{"formula": "tetragonal ordered Hf₀.₅Zr₀.₅Co₂B₂", "sg": "No. 123", "xc": "r²SCAN", "colour CIELAB (L*)": 80, "colour CIELAB (a*)": 1, "colour CIELAB (b*)": 9, "colour CIELAB (C*)": 9}
{"formula": "monoclinic ZnCuIr₂", "sg": "No. 12", "xc": "r²SCAN", "colour CIELAB (L*)": 83, "colour CIELAB (a*)": 1, "colour CIELAB (b*)": 2, "colour CIELAB (C*)": 3}